First-principles data

When GeO₄Zr in Pc, #7 is calculated with DFT (PBEsol) (remark: doubtful), the electron band mass is 0.94 m0. When Al₂AsP in P3m1, #156 (superlattice with 2/2 periodicity) is calculated with r2SCAN meta-GGA, the electron band mass is 0.36 m0. We ran PW91 on hexagonal delafossite CuO₂Sc and found that its electron band mass is 1.01 m0. We ran r²SCAN+D4 on In3AlAs2P2 in Pmm2 (2 + 2 superlattice) and found that its electron band mass is 0.07 m0. We ran DFT (PBEsol) on AlAsGaP in Pc, #7 (superlattice with 2/2 periodicity) and found that its electron band mass is 0.11 m0. We ran r2SCAN meta-GGA on CsRbBr2 in P4/mmm (4 + 4 superlattice) (remark: doubtful: the result may have an error that comes from the set-up or the analysis) and found that its electron band mass is 0.41 m0. We ran DFT (PBEsol) on CdMgO₂ in P4̄m2, #115 and found that its electron band mass is 0.21 m0. We ran DFT (PBE) on fluorite CeO₂ (remark: doubtful) and found that its electron band mass is 3.22 m0. We ran PBE+D3(BJ) on BrCs₂I in Pmmm, #47 (superlattice with 3/3 periodicity) and found that its electron band mass is 0.29 m0. When Mo2S3Se in P3m1 is calculated with DFT-LDA, the electron band mass is 0.55 m0. We ran DFT (PBEsol) on LaNaO₆Sn₂ in P4/mmm, #123 and found that its electron band mass is 0.22 m0. We ran DFT (PBE) on AlInN₆Y₄ in Pmmn, #59 (superlattice with 2/2 periodicity) and found that its electron band mass is 0.34 m0. We ran DFT (PBEsol) on Al₄AsBi₂Sb in P4̄m2, #115 (superlattice with 1/1 periodicity) and found that its electron band mass is 0.03 m0. We ran r2SCAN meta-GGA on Br₃Cl₃Cs₂Sn in R3m, #160 (superlattice with 1/1 periodicity) and found that its electron band mass is 0.49 m0. When LaO₆Sc₂Y in P6̄m2, #187 (superlattice with 2/2 periodicity) is calculated with DFT (PBE) (remark: doubtful: the result may have an error that comes from the set-up or the analysis), the electron band mass is 1.00 m0. We ran revPBE on InN₂Sc in P3m1, #156 (superlattice with 2/2 periodicity) and found that its electron band mass is 0.21 m0.